DFT results

Crystal	Symmetry	Method	Theoretical band gap [eV]	measured
Mg₂NiO₃	P3̄m1	DFT-HSE06	5.07	-
silicon dioxide	C2/m	SCAN	6.76	SiO2 (phase not stated): band gap 9.0 eV (300 K)